| formula | space group | system | functional | remark | result |
|---|---|---|---|---|---|
| zinc-blende GaAs | F-43m | C on As's site next to a vacancy of As, in its lowest form at each charge | DFT-HSE06 | the pair may not be bound | lowest principal value of the elastic dipole (positive if it expands the crystal) (charge -2, Fermi level at the valence band top) -28.1 eV; middle principal value of the elastic dipole (positive if it expands the crystal) (charge -2, Fermi level at the valence band top) -26.1 eV; highest principal value of the elastic dipole (positive if it expands the crystal) (charge -2, Fermi level at the valence band top) -12.5 eV |
| amorphous InGaZnO₄ (a-InGaZnO₄) | - | O atom (bonded to 2 In, 1 Ga and 1 Zn; to 3 In, 1 Ga and 1 Zn without the defect; 3.96 Å from the defect) at an O vacancy holding one H (charge -1; as H on metal; the missing O was bonded to 1 In, 1 Ga and 2 Zn; nearest metals Ga at 1.7 Å, Zn at 2.0 Å, Zn at 2.4 Å, In at 3.1 Å and Ga at 3.2 Å) | DFT-r2SCAN | such values missed their lab check; a learned potential made the glass; it may ionize in a larger cell; metals trap two of the electrons, and in HSE06 such forms are almost never as stable as charge +1 | quadrupole coupling C_Q of ¹⁷O 1.77 MHz; field-gradient asymmetry η 0.72 |
| AlCl₄* → AlCl₃* + Cl* on Al/Ir-terminated IrAl(110) | - | - | harmonic transition-state theory on RPBE//rev-vdW-DF2 | an earlier saddle may be higher | log10 of the forward rate constant in s⁻¹ (200 °C) 7.6; log10 of the forward rate constant in s⁻¹ (300 °C) 8.4; log10 of the forward rate constant in s⁻¹ (400 °C) 9.1; log10 of the backward rate constant in s⁻¹ (300 °C, per site at unit coverages) 4.0 |
| gas-phase reaction Si(NMe2)3(dmp) → Si(NMe2)3 + dmp | - | dmp: 3-dimethylaminopropyl | PBE0-D3(BJ) | - | Si-C distance to the leaving ligand in the reactant 1.872 Å; Si-N distance to the leaving ligand in the reactant 4.727 Å; total Wiberg-Mayer bond order to the leaving ligand 0.83; relaxed force constant of the bond that breaks 281 N/m; Bader charge on the leaving ligand in the reactant -0.71 e; electronic dissociation energy to unrelaxed fragments 421 kJ/mol |
| product complex of the gas-phase reaction Ti(N(CH3)2)4 + C6H5OH → Ti(OC6H5)(N(CH3)2)3 + HN(CH3)2 | - | singlet; second reactant: a molecular model of a phenolic hydroxyl; surface modeled: an oxidised carbon mask, or a resist | ωB97M-V//ωB97X-D3(BJ) | not checked against measurements | enthalpy at 298 K relative to the separated reactants -119.3 kJ/mol |
| hexagonal wurtzite Zn₀.₆₇Mg₀.₃₃O(0001) slab between the N-terminated (111) surfaces of two TaN electrodes shorted together | - | 8 cation layers thick, ordered alloy with zigzag minority-cation chains, rock-salt TaN strained to match the film, abrupt single-domain model, interface with the polarization pointing toward it | r2SCAN+rVV10 | not checked against measurements; an electrode reconstructed | areal density of contacts from the film's Zn to the electrode's Ta 7.3 per nm²; shortest length of contacts from the film's Zn to the electrode's Ta 3.33 Å; mean length of contacts from the film's Zn to the electrode's Ta 3.38 Å; areal density of contacts from the film's Mg to the electrode's Ta 11.0 per nm²; shortest length of contacts from the film's Mg to the electrode's Ta 3.43 Å; mean length of contacts from the film's Mg to the electrode's Ta 3.58 Å |
| Cu₂O(100) with 5.6 bridging OH/nm² (model of native copper oxide) | - | reaction O-H* + Hf(MeCp)2Me(OMe) → O-Hf(MeCp)2(OMe)* + CH4 (Hf(MeCp)2Me(OMe) = methoxo(methyl)bis(methylcyclopentadienyl)hafnium), 1.43 nm² supercell | optB88-vdW//r2SCAN+rVV10 | r2SCAN+rVV10 missed its lab check on barriers | activation barrier (from the adsorbed state) 0.99 eV; transition-state energy (relative to the separated reactants) -0.25 eV |
| the aqueous reaction HOCl + SiH(SiH3)3 → HCl + SiH(SiH3)2(OSiH3) | - | undissociated molecules at 1 mol/L in pure water, no explicit solvent | LC-ωPBE-D3(BJ)/SMD//B3LYP-D4 | checked against only a few measurements | Gibbs energy of reaction at 25 °C -386.4 kJ/mol |
| Br adlayer on the Al-terminated Al₃Ta(110) surface | - | surface cell area 1.4 nm² | r2SCAN+rVV10//rev-vdW-DF2 | not checked against measurements; the surface itself rearranges; lies above a mixture of thinner and denser layers in rev-vdW-DF2 | mean formation energy per adsorbate (7.2 per nm², against Br2(g)) -2.01 eV |
| the reaction cyclo[CH(SiCl)CHCHCHCH]* → (Cp)* + SiCl* on Si-terminated MnP-type RhSi(011) (axes b < a < c) | - | - | optB88-vdW//rev-vdW-DF2 | not checked against measurements | reaction energy (each species adsorbed separately) 0.44 eV |
| unsupported 5-cation-layer (111) slab cleaved from ferroelectric o-Hf₀.₅Zr₀.₅O₂ (Pca21) | - | c-axis polarization, alternating hafnium and zirconium planes, NH₃ uptake of 1 per 45 Å² per side | r2SCAN on r2SCAN+rVV10 geometries | not checked against measurements | energy of the crystal that it was cut from relative to the bulk monoclinic (P21/c) phase 54.6 meV per cation |
| the aqueous half-reaction [SnF2(OH)3(H2O)]⁻ + 2 H⁺ + 2 e⁻ ⇌ [SnF2(OH)]⁻ + 3 H2O | - | - | ωB97M-V/C-PCM//B3LYP-D4 with no outer waters | the same calculation in ωB97M-V/SMD missed its lab check | standard reduction potential vs SHE 0.30 V |
| MeCpH adsorbed on Ir(111) | - | MeCpH: 1-methylcyclopentadiene | detailed balance with unit sticking on optB88-vdW//rev-vdW-DF2 | the same calculation in rev-vdW-DF2 missed its lab check on binding energies | log10 of the desorption rate constant in s⁻¹ (200 °C) -5.7; log10 of the desorption rate constant in s⁻¹ (300 °C) -1.4; log10 of the desorption rate constant in s⁻¹ (400 °C) 1.6 |
| amorphous TiO2 with 4.1 OH per nm² | - | reaction C3H9Si* + H2O → C3H10OSi + H* at a full inhibitor layer of (dimethylamino)trimethylsilane (bound by SiMe3(NMe2) + H* → SiC3H9* + C2H7N; 3.4 per nm²), 1.46 nm² cell | optB88-vdW//r2SCAN+rVV10 | r2SCAN+rVV10 missed its lab check on layers' densities and losses; one patch of a glass that a learned potential made | activation barrier (from the adsorbed state) 1.23 eV; transition-state energy (relative to the separated reactants) 0.78 eV; reaction energy (from the separated reactants to the adsorbed products) -0.39 eV; reaction energy (from the separated reactants to the separated products) 0.79 eV; desorption energy of the gaseous product 1.18 eV |
| HCOO on Mo(110) with 10.7 preadsorbed O atoms per nm² | - | surface cell area 1.12 nm² | rev-vdW-DF2 | the layer has a lower arrangement that the search missed | shortest bond from adsorbate O to surface Mo 2.15 Å; longest O-C bond length within the adsorbate 1.29 Å; C-H bond length within the adsorbate 1.10 Å |
| silicon-doped Hf₀.₅Zr₀.₅O₂ in the polar Pca2_1 phase, Si on 9.38% of cation sites | - | fully relaxed (zero stress), one Zr₁₅Hf₁₄Si₃O₆₄ SQS realization, single ferroelectric domain, Voigt axes 1 ∥ long lattice vector and 3 ∥ P counted from fluorite | r2SCAN+rVV10 | functionals disagree widely | clamped-ion piezoelectric constant e33 0.50 C/m²; internal-strain part of the piezoelectric constant e33 -3.82 C/m² |